[r²SCAN] cubic Sc2O3, Pt_i defect: Bader charge on Pt for defect charge state q = +4 = 1.34 e, Bader charge on Pt for defect charge state q = +3 = 1.01 e, Bader charge on Pt for defect charge state q = +2 = 0.78 e, Bader charge on Pt for defect charge state q = 0 = -0.05 e
[r²SCAN] monoclinic B4C (Cm), Pt_i defect: Bader charge on Pt for defect charge state q = +2 = -0.52 e, Bader charge on Pt for defect charge state q = +1 = -0.41 e, Bader charge on Pt for defect charge state q = 0 = -0.46 e, Bader charge on Pt for defect charge state q = -2 = -0.72 e
[r²SCAN] Aurivillius-phase SrBi2Ta2O9 (Cmc2_1), Pt_Sr defect: Bader charge on Pt for defect charge state q = +4 = 1.59 e, Bader charge on Pt for defect charge state q = +2 = 1.53 e, Bader charge on Pt for defect charge state q = 0 = 0.79 e, Bader charge on Pt for defect charge state q = -2 = 0.00 e
[r²SCAN] tetragonal PbTiO3 (P4mm), Pt_i defect (remark: this charge state isn't settled): Bader charge on Pt for defect charge state q = +4 = 0.93 e
[r2SCAN+rVV10] monoclinic BiSbTe3 (P2/m), Pt_Bi defect, ordered alloy: Bader charge on Pt for defect charge state q = +1 = -0.27 e, Bader charge on Pt for defect charge state q = 0 = -0.27 e, Bader charge on Pt for defect charge state q = -1 = -0.32 e
[r²SCAN] InAl3P4 (P-43m), Pt on Al's site, an ordered alloy: Bader charge on Pt for defect charge state q = +2 = -0.23 e, Bader charge on Pt for defect charge state q = +1 = -0.24 e, Bader charge on Pt for defect charge state q = 0 = -0.25 e, Bader charge on Pt for defect charge state q = -2 = -0.39 e